| Compound | Space group | expt. | Method | Formation energy [eV/atom] |
|---|---|---|---|---|
| tetragonal PbTiO3 | P4mm | formation enthalpy = -2.4847 eV/atom (macedonite, 298.15 K) | PBE | -2.3 |
| CdCo6Ge6 | P6/mmm | - | PBEsol | -0.2 |